DFT-r2SCAN run on KHgZnF6 (#163) finished: shortest Zn–F bond length = 2.00 angstrom, shortest Hg–F bond length = 2.21 angstrom, shortest K–F bond length = 2.67 angstrom